DFT results

rhombohedral MgLaNS in R3m; PET-MAD-S 1.6 (machine-learned potential); minimum optical phonon frequency ω_min at the Γ point (imaginary modes negative): 118.5 cm^-1